Computed values

We ran MACE-MPA-0 (machine-learned potential) on K4Ta3BiO12 (Im-3m) and found that its longitudinal sound speed in the polycrystalline material is 6.481 km s⁻¹, its polycrystalline shear wave velocity is 3.841 km s⁻¹ and its θ$_{D}$ from the mean sound velocity is 529.9 K.

When the point defect Mg$_\text{Mn}$ in MnFeAs (#216) (site fraction 1/8) is calculated with vdW-DF2 (remark: doubtful), the substitutional energy is -0.31 eV.